DFT results

At the MACE-MPA-0 (machine-learned potential) level, Hg7Se6Te in R3m shows a second-order elastic constant C44 of 11.97 GPa, a Hill-averaged Poisson ratio of 0.344, a vL (polycrystal) of 2.783 km/s, a transverse sound velocity vt of the polycrystalline aggregate of 1.356 km/s and an elastic-constant Debye temperature TD of 142.9 K.

According to PET-OMAD-S (machine-learned potential), CaV2Ga4 in I4/mmm has a second-order elastic constant C44 of 65.07 GPa, a Hill-averaged Poisson ratio of 0.233, a vL (polycrystal) of 5.591 km/s, a transverse sound velocity vt of the polycrystalline aggregate of 3.299 km/s and an elastic-constant Debye temperature TD of 432.9 K.

At the MACE-MPA-0 (machine-learned potential) level, Ga3B4P7 in I-4m2 shows a second-order elastic constant C44 of 74.29 GPa, a Hill-averaged Poisson ratio of 0.274, a Vickers hardness HV from an empirical formula of 8.253 GPa, a vL (polycrystal) of 6.858 km/s, a transverse sound velocity vt of the polycrystalline aggregate of 3.825 km/s and an elastic-constant Debye temperature TD of 515.3 K.

At the MACE-MPA-0 (machine-learned potential) level, Sc2In2N in R-3m shows a second-order elastic constant C44 of 8.79 GPa and a Hill-averaged Poisson ratio of 0.348.

At the HISS level, LaAgZn2 in F-43m shows a second-order elastic constant C44 of 2.16 GPa, a Hill-averaged Poisson ratio of 0.453, a vL (polycrystal) of 3.145 km/s, a transverse sound velocity vt of the polycrystalline aggregate of 0.919 km/s and an elastic-constant Debye temperature TD of 112.1 K.

According to PET-OMAD-S (machine-learned potential), Au3Cd2 in I4/mmm (remark: doubtful: it relaxed to a cell whose proportions differ from the given one's by over 8%) has a second-order elastic constant C44 of 39.63 GPa, a Hill-averaged Poisson ratio of 0.426, a vL (polycrystal) of 3.074 km/s, a transverse sound velocity vt of the polycrystalline aggregate of 1.101 km/s and an elastic-constant Debye temperature TD of 142.3 K.

At the PET-OMat-S+D3(BJ) (machine-learned potential) level, Sc4In3N7 in R3m shows a second-order elastic constant C44 of 102.9 GPa, a Hill-averaged Poisson ratio of 0.240, a vL (polycrystal) of 7.468 km/s, a transverse sound velocity vt of the polycrystalline aggregate of 4.366 km/s and an elastic-constant Debye temperature TD of 632.3 K.

According to PET-OMAD-S (machine-learned potential), MgLiCuSnSe4 in I-4 has a second-order elastic constant C44 of 20.98 GPa, a highest Gamma-point phonon wavenumber of the calculated cell of 363.1 cm^-1, a ΔH_mix relative to MgCu2SnSe4 (I-4) and MgLi2SnSe4 (I-4) of 7.864 meV/atom, a Hill-averaged Poisson ratio of 0.336, a vL (polycrystal) of 3.812 km/s and a transverse sound velocity vt of the polycrystalline aggregate of 1.894 km/s.